Computed values

## MoIrPd [P2/m]
r²SCAN results
formation energy: -0.21 eV atom⁻¹

## orthorhombic MgInO5P [Pnnm]
r2SCAN+rVV10 results
bulk modulus: 84 GPa